Crystal, Symmetry, Theory, Average volume per atom [Å³/atom]
Li2CaC6P, P3m1, PBE, 12.4